Cu3Ge2Sc in C2/m
functional: r²SCAN
number of electrons in occupied 3d states per Sc atom: 2.0
centre of gravity of the occupied Sc 3d states with respect to the Fermi energy: -2.38 eV
number of electrons in occupied 3d states per Cu atom: 9.7
centre of gravity of the occupied Cu 3d states with respect to the Fermi energy: -3.51 eV
number of electrons in occupied 4s states per Ge atom: 1.5
centre of gravity of the occupied Ge 4s states with respect to the Fermi energy: -9.26 eV

Bi2Cl6F3Rb3 in P-3m1
functional: r²SCAN+rVV10
number of electrons in occupied 4p states per Rb atom: 6.0
occupied Rb 4p band center relative to the valence band maximum: -9.49 eV
number of electrons in occupied 6s states per Bi atom: 1.9
occupied Bi 6s band center relative to the valence band maximum: -8.47 eV
number of electrons in occupied 6p states per Bi atom: 1.3
occupied Bi 6p band center relative to the valence band maximum: -3.68 eV

HfLaNi2 in P4/mmm
functional: r²SCAN
number of electrons in occupied 5d states per La atom: 2.5
centre of gravity of the occupied La 5d states with respect to the Fermi energy: -1.85 eV
number of electrons in occupied 4f states per La atom: 0.2
centre of gravity of the occupied La 4f states with respect to the Fermi energy: -1.28 eV
number of electrons in occupied 5d states per Hf atom: 3.1
centre of gravity of the occupied Hf 5d states with respect to the Fermi energy: -2.60 eV

Al4Ba2Ga3Zn in P-4m2
functional: r²SCAN
number of electrons in occupied 4p states per Ga atom: 2.6
centre of gravity of the occupied Ga 4p states with respect to the Fermi energy: -2.75 eV
number of electrons in occupied 3p states per Al atom: 2.3
centre of gravity of the occupied Al 3p states with respect to the Fermi energy: -2.99 eV

Cu2Ga3Hf2NiZr in Amm2
functional: r²SCAN
number of electrons in occupied 3d states per Cu atom: 9.6
centre of gravity of the occupied Cu 3d states with respect to the Fermi energy: -3.71 eV
number of electrons in occupied 4s states per Ga atom: 1.1
centre of gravity of the occupied Ga 4s states with respect to the Fermi energy: -7.08 eV
number of electrons in occupied 4p states per Ga atom: 2.6
centre of gravity of the occupied Ga 4p states with respect to the Fermi energy: -3.18 eV

Mg2InGa8 in P4/mmm
functional: r²SCAN
number of electrons in occupied 5s states per In atom: 1.1
centre of gravity of the occupied In 5s states with respect to the Fermi energy: -4.82 eV
number of electrons in occupied 5p states per In atom: 1.7
centre of gravity of the occupied In 5p states with respect to the Fermi energy: -3.97 eV
number of electrons in occupied 4s states per Ga atom: 1.3
centre of gravity of the occupied Ga 4s states with respect to the Fermi energy: -5.71 eV

Ag2CdS3SeSn in Cm
functional: r²SCAN+rVV10
number of electrons in occupied 5p states per Sn atom: 2.0
number of electrons in occupied 4p states per Se atom: 4.8
occupied Se 4p band center relative to the valence band maximum: -2.72 eV
number of electrons in occupied 3p states per S atom: 4.9
occupied S 3p band center relative to the valence band maximum: -3.18 eV

Hg2InSe in C2/m
functional: r²SCAN+rVV10
number of electrons in occupied 5d states per Hg atom: 10
centre of gravity of the occupied Hg 5d states with respect to the Fermi energy: -6.96 eV
number of electrons in occupied 5s states per In atom: 1.3
centre of gravity of the occupied In 5s states with respect to the Fermi energy: -5.58 eV
number of electrons in occupied 5p states per In atom: 1.9
number of electrons in occupied 4p states per Se atom: 4.6

Ba5In4Se7Te4 in Imm2
functional: r²SCAN+rVV10
number of electrons in occupied 5p states per Ba atom: 6.0
occupied Ba 5p band center relative to the valence band maximum: -12.62 eV
number of electrons in occupied 5s states per In atom: 1.1
occupied In 5s band center relative to the valence band maximum: -5.80 eV
number of electrons in occupied 5p states per In atom: 1.7
number of electrons in occupied 5s states per Te atom: 1.7

CuInS3Zr in P21/m
functional: r²SCAN
number of electrons in occupied 3d states per Cu atom: 9.7
occupied Cu 3d band center relative to the valence band maximum: -2.49 eV
number of electrons in occupied 5s states per In atom: 1.8
occupied In 5s band center relative to the valence band maximum: -3.20 eV
number of electrons in occupied 5p states per In atom: 0.9
number of electrons in occupied 4d states per Zr atom: 2.7

Co2Sb2Sr in I4/mmm
functional: r²SCAN
number of electrons in occupied 3d states per Co atom: 8.1
centre of gravity of the occupied Co 3d states with respect to the Fermi energy: -1.66 eV
number of electrons in occupied 5s states per Sb atom: 1.7
centre of gravity of the occupied Sb 5s states with respect to the Fermi energy: -10.14 eV
number of electrons in occupied 5p states per Sb atom: 3.9
centre of gravity of the occupied Sb 5p states with respect to the Fermi energy: -3.66 eV

Ni2Rh in Immm
functional: r²SCAN
number of electrons in occupied 3d states per Ni atom: 8.7
centre of gravity of the occupied Ni 3d states with respect to the Fermi energy: -2.25 eV
number of electrons in occupied 4d states per Rh atom: 8.3
centre of gravity of the occupied Rh 4d states with respect to the Fermi energy: -3.16 eV

C13H11NO4 in P-1
functional: r²SCAN+rVV10
number of electrons in occupied 2p states per C atom: 2.6
occupied C 2p band center relative to the valence band maximum: -5.20 eV
number of electrons in occupied 1s states per H atom: 0.7
occupied H 1s band center relative to the valence band maximum: -5.52 eV
number of electrons in occupied 2p states per O atom: 4.5
occupied O 2p band center relative to the valence band maximum: -4.55 eV

F8HgKPd2 in P-1
functional: r²SCAN
number of electrons in occupied 3p states per K atom: 6.0
centre of gravity of the occupied K 3p states with respect to the Fermi energy: -10.83 eV
number of electrons in occupied 5d states per Hg atom: 9.9
centre of gravity of the occupied Hg 5d states with respect to the Fermi energy: -5.26 eV
number of electrons in occupied 4d states per Pd atom: 8.1
centre of gravity of the occupied Pd 4d states with respect to the Fermi energy: -2.15 eV

AuNV3 in Imma
functional: r²SCAN
number of electrons in occupied 3d states per V atom: 3.8
centre of gravity of the occupied V 3d states with respect to the Fermi energy: -2.09 eV
number of electrons in occupied 5d states per Au atom: 9.5
centre of gravity of the occupied Au 5d states with respect to the Fermi energy: -5.40 eV
number of electrons in occupied 2p states per N atom: 4.1
centre of gravity of the occupied N 2p states with respect to the Fermi energy: -6.24 eV

HfK3Se8Y3 in R-3m
functional: r²SCAN+rVV10
number of electrons in occupied 3p states per K atom: 6.0
occupied K 3p band center relative to the valence band maximum: -13.26 eV
number of electrons in occupied 4d states per Y atom: 1.8
number of electrons in occupied 5d states per Hf atom: 2.5
number of electrons in occupied 4p states per Se atom: 4.8
occupied Se 4p band center relative to the valence band maximum: -1.76 eV